First-principles data

Within r2SCAN, LiMg2SbTe (P3m1) is found to have an electronic contribution to the dielectric constant of 8.23.

K2Si4O9 (potassium tetrasilicate) (C2) was studied in r2SCAN, where its electronic contribution to the dielectric constant equals 2.19, its min. optical phonon freq. equals 69 1/cm, its max. Gamma-point phonon frequency (incl. LO/TO splitting) equals 1238 1/cm and its 1/ε_∞ − 1/ε_0 equals 0.243.

PaO(IO4) (Pna21) was studied in r2SCAN, where its electronic contribution to the dielectric constant equals 5.34, its frequency of the softest optical mode at the Brillouin-zone center equals 38 1/cm, its max. Gamma-point phonon frequency (incl. LO/TO splitting) equals 803 1/cm, its mean wavenumber of the polar vibrational modes equals 115 1/cm and its phonon contribution to the static relative permittivity equals 34.8.

Within r2SCAN, Cu2Se3Si (Cc) is found to have an electronic contribution to the dielectric constant of 10.32, a frequency of the softest optical mode at the Brillouin-zone center of 53 1/cm, a max. Gamma-point phonon frequency (incl. LO/TO splitting) of 445 1/cm and a 1/ε_∞ − 1/ε_0 of 0.0153.

CuCl (copper(I) chloride) (Fm-3m) was studied in r2SCAN, where its electronic contribution to the dielectric constant equals 5.87, its min. optical phonon freq. equals 40 1/cm, its max. Gamma-point phonon frequency (incl. LO/TO splitting) equals 152 1/cm and its frequency of Cu vibrating in phase with its periodic images equals 56 1/cm. Experiment gives CuCl (F-43m) an electronic permittivity of 3.7.

Within LDA, LiSeTl (P4/nmm) is found to have an electronic contribution to the dielectric constant of 9.89, a frequency of the softest optical mode at the Brillouin-zone center of 36 1/cm, a max. Gamma-point phonon frequency (incl. LO/TO splitting) of 400 1/cm and a mean wavenumber of the polar vibrational modes of 58 1/cm.

LiBiSe2 (Fdd2) was studied in r2SCAN, where its electronic contribution to the dielectric constant equals 19.65.

Within r2SCAN, F3LiMg (Pna21) is found to have an electronic contribution to the dielectric constant of 1.98, a min. optical phonon freq. of 63 1/cm, a max. Gamma-point phonon frequency (incl. LO/TO splitting) of 648 1/cm and a 1/ε_∞ − 1/ε_0 of 0.421.

Within r2SCAN, C2N4Zr (C2/m) is found to have an electronic contribution to the dielectric constant of 5.10.

Within HSE06, LiZnSb (lithium zinc antimonide) (F-43m) is found to have an electronic contribution to the dielectric constant of 13.94, a frequency of the softest optical mode at the Brillouin-zone center of 175 1/cm and a max. Gamma-point phonon frequency (incl. LO/TO splitting) of 262 1/cm.

Within r2SCAN, fergusonite neodymium niobate is found to have an electronic contribution to the dielectric constant of 4.40, a frequency of the softest optical mode at the Brillouin-zone center of 107 1/cm, a max. Gamma-point phonon frequency (incl. LO/TO splitting) of 837 1/cm and a mean wavenumber of the polar vibrational modes of 139 1/cm.

PbFCl-type lead fluoroiodide was studied in r2SCAN, where its electronic contribution to the dielectric constant equals 5.48.

Cl12Cs4Ge3Mg (R3m) was studied in r2SCAN, where its electronic contribution to the dielectric constant equals 4.04.

Within r2SCAN, BiCl4Li (P2/c) is found to have an electronic contribution to the dielectric constant of 3.85.

Na3(BF4)F2 (I-4) was studied in r2SCAN, where its electronic contribution to the dielectric constant equals 1.79.

I2KNaO6 (P21/c) was studied in r2SCAN, where its electronic contribution to the dielectric constant equals 2.93, its frequency of the softest optical mode at the Brillouin-zone center equals -43 1/cm and its max. Gamma-point phonon frequency (incl. LO/TO splitting) equals 829 1/cm.

Within r2SCAN, CdZnGeSe4 (I-4) is found to have an electronic contribution to the dielectric constant of 7.09.

Within r2SCAN, BeF6Si (R-3) is found to have an electronic contribution to the dielectric constant of 2.09.

Within r2SCAN, DyNaO6Ti2 (Pmn21) is found to have an electronic contribution to the dielectric constant of 5.50, a frequency of the softest optical mode at the Brillouin-zone center of 99 1/cm, a max. Gamma-point phonon frequency (incl. LO/TO splitting) of 814 1/cm and a mean wavenumber of the polar vibrational modes of 155 1/cm.

Within r2SCAN, wurtzite magnesium telluride is found to have an electronic contribution to the dielectric constant of 4.95.

MoNbO6Rb (Ima2) was studied in r2SCAN, where its electronic contribution to the dielectric constant equals 4.75, its min. optical phonon freq. equals -231 1/cm, its max. Gamma-point phonon frequency (incl. LO/TO splitting) equals 928 1/cm, its maximum refractive index n over all polarization directions equals 2.30 and its largest principal Born effective charge of Mo equals 12.39 e.

Within HSE06, Sc(CN2)F (P4/mbm) is found to have an electronic contribution to the dielectric constant of 3.23, a frequency of the softest optical mode at the Brillouin-zone center of 113 1/cm and a max. Gamma-point phonon frequency (incl. LO/TO splitting) of 2190 1/cm.

Within r2SCAN, LiLaO2 (P4/nmm) is found to have an electronic contribution to the dielectric constant of 4.39.

Within r2SCAN, MgNa2S4Si (Pc) is found to have an electronic contribution to the dielectric constant of 3.54, a frequency of the softest optical mode at the Brillouin-zone center of 67 1/cm, a max. Gamma-point phonon frequency (incl. LO/TO splitting) of 561 1/cm and a mean wavenumber of the polar vibrational modes of 212 1/cm.

Within r2SCAN, K2PtTe (Cmcm) is found to have an electronic contribution to the dielectric constant of 10.06.

Within r2SCAN, Cl2IIr (C2/m) is found to have an electronic contribution to the dielectric constant of 5.45.

FeP4 (iron tetraphosphide) (P21/c) was studied in r2SCAN, where its electronic contribution to the dielectric constant equals 17.37, its min. optical phonon freq. equals 176 1/cm, its max. Gamma-point phonon frequency (incl. LO/TO splitting) equals 529 1/cm, its maximum refractive index n over all polarization directions equals 4.27 and its ⟨Z*⟩(Fe) equals -4.73 e.

Within r2SCAN, AsCdS3 (C2/m) is found to have an electronic contribution to the dielectric constant of 6.14.

AlIn2NaTe4 (I222) was studied in r2SCAN, where its electronic contribution to the dielectric constant equals 10.21.

Within r2SCAN, Zn2P2S6 (zinc phosphorus trisulfide) (C2/m) is found to have an electronic contribution to the dielectric constant of 6.01.

Al2Ba3N4 (Pnna) was studied in r2SCAN, where its electronic contribution to the dielectric constant equals 5.96, its frequency of the softest optical mode at the Brillouin-zone center equals 27 1/cm and its max. Gamma-point phonon frequency (incl. LO/TO splitting) equals 716 1/cm.

Within HSE06, B2Ba2MgO6 (R-3m) is found to have an electronic contribution to the dielectric constant of 3.17, a frequency of the softest optical mode at the Brillouin-zone center of 49 1/cm and a max. Gamma-point phonon frequency (incl. LO/TO splitting) of 1355 1/cm.